First-principles data

When the (001) facet of namansilite (MnNaSi₂O₆) (10.4-Å-thick slab) is calculated with HISS, the VBM depth below vacuum is 7.87 eV. We ran DFT-LDA on the (010) facet of Al₂In₃PSb₄ [#8] (8.8-Å-thick slab) and found that its VBM depth below vacuum is 4.87 eV. When the (010) facet of Ga₂S₂Te [#9] (13.9-Å-thick slab) is calculated with DFT-LDA, the VBM depth below vacuum is 5.49 eV. We ran PBEsol+D3 on a sheet of InAlS2Se [Cmc21] (2 layers) and found that its VBM depth below vacuum is 6.56 eV. We ran r²SCAN+rVV10 on the (001) surface of MgMnF4 [C2/c] (5.5 Å film) and found that its VBM depth below vacuum is 5.90 eV. We ran vdW-DF-C09 on the (010) facet of CdAuKS₂ [#13] (10.7-Å-thick slab) and found that its VBM depth below vacuum is 4.90 eV. We ran HSEsol+SOC on the (010) facet of Ag₂GeTe₃ [#9] (6.7-Å-thick slab) and found that its VBM depth below vacuum is 5.50 eV. We ran HSE06 hybrid DFT on the (100) facet of PdRb₂Se₂ [#71] (7.6-Å-thick slab) and found that its VBM depth below vacuum is 2.98 eV. When a two-dimensional crystal of Ga₈Te₃Se₅ [#8] (1 layer thick) is calculated with PBEsol+D3 (remark: doubtful), the VBM depth below vacuum is 5.56 eV. When the (100) facet of PdK₂S₂ [#71] (7.2-Å-thick slab) is calculated with DFT (PBEsol), the VBM depth below vacuum is 3.08 eV. We ran r2SCAN meta-GGA on the (010) facet of KRbC₂ [#62] (11.4-Å-thick slab) and found that its VBM depth below vacuum is 3.65 eV. We ran DFT (PBEsol) on the (11-20) surface of ZnReF6 [R-3] (10.3 Å film) and found that its VBM depth below vacuum is 5.67 eV. When the (100) facet of SnCu₂Te₃ [#44] (4.3-Å-thick slab) is calculated with r²SCAN+SOC, the VBM depth below vacuum is 4.66 eV. When the (100) facet of NiIrSr₂O₆ [#87] (10.9-Å-thick slab) is calculated with HSE06 hybrid DFT, the VBM depth below vacuum is 5.12 eV. When the (100) facet of ZnEuSbF [#129] (8.5-Å-thick slab) is calculated with HSE06 hybrid DFT, the VBM depth below vacuum is 3.40 eV. When the (010) facet of scandium(III) telluride [#12] (18.2-Å-thick slab) is calculated with DFT (PBEsol), the VBM depth below vacuum is 4.72 eV. When the (100) facet of cesium strontium chloride [#127] (3.9-Å-thick slab) is calculated with HSE06 hybrid DFT, the VBM depth below vacuum is 7.26 eV. When the (112̄0) facet of Zn₄BeS₅ [#160] (7.4-Å-thick slab) is calculated with r²SCAN+D3(BJ)-ATM, the VBM depth below vacuum is 6.43 eV. We ran r2SCAN meta-GGA on the (100) facet of SrO₃ [#41] (17.6-Å-thick slab) and found that its VBM depth below vacuum is 4.31 eV. When the (010) facet of Al₄GaP₄As [#44] (9.7-Å-thick slab) is calculated with r2SCAN meta-GGA, the VBM depth below vacuum is 5.56 eV. When the (11-20) surface of CsZnInCl6 [P312] (12.9 Å film) is calculated with DFT (PBEsol), the VBM depth below vacuum is 7.28 eV. When the (110) surface of SrTcO3 [C2/m] (10.4 Å film) is calculated with r²SCAN+rVV10, the VBM depth below vacuum is 3.79 eV. When the (001) surface of KAl2NbO6 [C2/c] (8.5 Å film) is calculated with TASK, the VBM depth below vacuum is 6.11 eV. When the (010) facet of Zn₄MgSe₄Te [#44] (6.1-Å-thick slab) is calculated with DFT-LDA, the VBM depth below vacuum is 5.51 eV.